First-principles data

formula  space group  functional  remark  result
Li3Pr2Mg5Bi6  R3m  DFT-r2SCAN  4f moments left out  magnetic moment per atom 0.00 μ_B/atom
Cs2KFeF6  Fm-3m  r2SCAN+U  -  enthalpy of formation -2.98 eV/atom
RaLa2U2O10  R-3m  DFT-r2SCAN  -  calculated density 8.48 g/cc; energy relative to the most stable decomposition products 52 meV per atom; cohesive energy per atom 6.76 eV/atom
Cs4CrSiP4  P-1  r2SCAN+rVV10  -  calculated density 3.79 g/cc; energy relative to the most stable decomposition products 30 meV per atom; cohesive energy per atom 3.16 eV/atom
CsLaS2  P-3m1  r2SCAN+rVV10  -  atomic volume 32.5 Å3/atom
RbCoF4  P4/mmm  DFT-r2SCAN  -  calculated density 3.90 g/cc; energy relative to the most stable decomposition products 25 meV per atom; cohesive energy per atom 4.02 eV/atom
Cu2MgSnS4  I-42m  DFT-HSE06  -  enthalpy of formation -0.74 eV/atom
CsIrO4  C2/c  DD-r2SCANH with spin-orbit coupling  -  computed bandgap 3.15 eV
post-perovskite NaIrO3  -  DFT-PBE  -  atomic volume 11.7 Å3/atom
Tl2HgF6  P4mm  DFT-r2SCAN  -  atomic volume 19.5 Å3/atom
Cr3O4  Immm  r2SCAN+U  -  calculated density 5.03 g/cc; total DOS at the Fermi energy 0.575 per eV per atom
ScCrV2O6  C2/c  DFT-PBE  -  magnetic moment per atom 0.70 μ_B/atom
Cd3AsI3  Cm  DFT-r2SCAN  -  atomic volume 38.1 Å3/atom
Sr2PdWO6  P21/c  r2SCAN+rVV10  -  calculated density 7.15 g/cc; cohesive energy per atom 5.84 eV/atom
MnRe2O6  C2/m  r2SCAN+U  the magnetic order is undecided  magnetic moment per atom 0.56 μ_B/atom
MnCr4GeSe8  F-43m  DFT-r2SCAN  -  calculated density 5.16 g/cc; cohesive energy per atom 3.70 eV/atom